Computed values

- hexagonal Ti3SiC2 in P6_3/mmc, r2SCAN lattice parameters and atomic positions: PBEsol + Boltzmann transport with a constant mean free path (remark: not checked against measurements) transverse orbital magnetoresistance Δρ/ρ (averaged over three axes, with field times mean free path at 100 T nm) 1.0 %, transverse orbital magnetoresistance Δρ/ρ (averaged over three axes, with field times mean free path at 1000 T nm) 20 %, longitudinal orbital magnetoresistance Δρ/ρ (averaged over three axes, with field times mean free path at 100 T nm) 0.38 %, longitudinal orbital magnetoresistance Δρ/ρ (averaged over three axes, with field times mean free path at 1000 T nm) 5.4 %